Calculated properties

* PbSiC2 [P3m1]: HSE06 calculated lowest direct bandgap 1.195 eV